DFT results

Formula	Space group	System	expt.	Method	Remark	Surface energy γ [J/m^2]
monoclinic Ca2CrNbO6	P21/c	(11-1) surface	-	DFT (PBEsol)	-	1.3
cubic La3PBr3	I4132	(110) surface	-	DFT (r2SCAN)	-	0.5
orthorhombic BaSc2Te4	Pnma	(100) surface	-	r²SCAN+rVV10	-	0.6
beta-tin	-	(101) surface	Sn (I41/amd): mean surface energy 0.685 J/m² (in Sn vapour, wire stretching)	DFT (r2SCAN)	-	0.5
rhombohedral CaNi4O8	R-3m	(01-12) surface	-	DFT (r2SCAN)	-	0.9
tetragonal VAu4	I4/m	(121) surface	-	DFT (r2SCAN)	-	1.1
tetragonal YAg4Al2	I4/mmm	(110) surface	-	DFT (r2SCAN)	-	1.1
monoclinic Sc2GeTe4	C2/m	(100) surface	-	r²SCAN+rVV10	-	0.3
orthorhombic Y3Mg2Pd3	Cmcm	(041) surface	-	DFT (r2SCAN)	-	1.1
rhombohedral Ta2V3Os	R-3m	(21-31) surface	-	DFT (r2SCAN)	-	3.5
tetragonal Pd2Bi	I4/mmm	(110) surface	-	DFT (r2SCAN)	-	0.7
tetragonal Zr3Sb	I-4	(110) surface	-	DFT (r2SCAN)	-	1.4
hexagonal titanium digermanide	P6222	(11-21) surface	-	DFT (r2SCAN)	-	1.4
rhombohedral Pd6Al	R-3m	(0001) surface	-	r²SCAN+rVV10	-	1.9
monoclinic LiGeSbO5	Cc	(20-1) surface	-	r²SCAN+rVV10	perhaps lowered by a distortion	1.4
hexagonal Lu5Ge3	P63/mcm	(11-22) surface	-	DFT (r2SCAN)	-	1.4
tetragonal zinc thiogallate	P-42m	(101) surface	-	r²SCAN+rVV10	may be polar	0.9
monoclinic Y2Zr3Ge4	P21/c	(11-3) surface	-	r²SCAN+rVV10	-	1.8
orthorhombic ordered GeTe0.25Se0.75	Pmn21	(210) surface	-	r²SCAN+rVV10	-	0.3
SrMg5	P63/mmc	(20-21) surface	-	DFT (r2SCAN)	-	0.7
monoclinic ScTi5N6	C2/m	(10-1) surface	-	DFT (r2SCAN)	-	1.5
tetragonal Na2CdSnS4	I-4	(112) surface	-	DFT (r2SCAN)	-	0.5
rhombohedral Zn2FeCr3O8	R-3m	(0001) surface	-	DFT (r2SCAN)	may be polar	1.8
tetragonal potassium tetraperoxotantalate	I-42m	(213) surface	-	DFT (r2SCAN)	may be polar	0.5